{"formula": "GaIr2(110)", "sg": "P2/m", "xc": "r2SCAN", "electron work function [eV]": 5.0}
{"formula": "Cu3O8Ti3(0001)", "sg": "R-3m", "xc": "r2SCAN", "electron work function [eV]": 4.7}
{"formula": "C3Mo2W2(120)", "sg": "Pmn21", "xc": "r2SCAN", "electron work function [eV]": 4.1}
{"formula": "In4SeTe3(121)", "sg": "P2/c", "xc": "r2SCAN+rVV10", "electron work function [eV]": 4.5}
{"formula": "TiPt2Zn", "sg": "Pmmn", "case": "(001) surface", "xc": "r2SCAN", "electron work function [eV]": 4.7}
{"formula": "Al9BaCo2(10-10)", "sg": "P6/mmm", "case": "NSP calculation", "xc": "r2SCAN", "electron work function [eV]": 3.4}
{"formula": "B8MgMo3(112)", "sg": "C2/m", "xc": "r2SCAN", "electron work function [eV]": 4.4}
{"formula": "TiBeSi", "sg": "P63/mmc", "case": "(10-12) surface", "xc": "r2SCAN", "electron work function [eV]": 4.5}